Calculated properties

[PET-OMAD-S (machine-learned potential)] LaYRhCu (space group F-43m), (110) surface, 12.3 Å film: surface energy = 0.83 J/m2
[HSE06] Ba3Zn4Ge2 (space group C2/m): calculated band gap = 0.00 eV
[PBEsol] Mg2PdZn5 (space group I4/mmm, no. 139): density of states within about 0.4 eV of the Fermi level = 0.312 states/eV per atom
[r2SCAN] Ca3TaO6 (space group R-3), neutral O interstitial, 40-atom cell, from the pure elements: formation energy = -0.86 eV
[LDA] Cr12GaSn2 (space group I4/m, no. 87): calculated band gap = 0.00 eV
[r2SCAN] CaNi6As4 (space group P-6m2, no. 187), zinc substitutional on nickel (11-fold site), substituted fraction x = 1/18: lattice constant a = 6.833 Å, lattice constant c = 3.752 Å, mean distance from the doped site to its 11 nearest neighbours = 2.671 Å, change in volume per atom = 1.592 %
[PBEsol] EuCuOSe (space group P4/nmm, no. 129), (100)-oriented surface, 7.8-Å-thick slab: net magnetic moment = 1.55 μB/atom
[r²SCAN+SOC] IrPt (space group P4/nmm, no. 129), (100)-oriented surface, 8.2-Å-thick slab: work function = 5.17 eV
[HSE06] Al6As5Sb (space group P-4m2, no. 115), tin substitutional on aluminum (site 3 of 3), substituted fraction x = 1/12: calculated widest gap near the Fermi level = 1.228 eV, calculated gap between filled and empty levels = 0.000 eV
[r²SCAN+D3(BJ)] Zn4SSe2Te (space group R3m, no. 160), (11-20)-oriented surface, 6.0-Å-thick slab: calculated smallest direct gap = 2.447 eV
[PBEsol] Ga2PAs, (110) surface slab, ca. 10 Å thick: electron affinity = 4.26 eV
[r2SCAN] CuAsTe3 (space group P2_1, no. 4), sulfur substitutional on arsenic, substituted fraction x = 1/8: substitution energy = 0.26 eV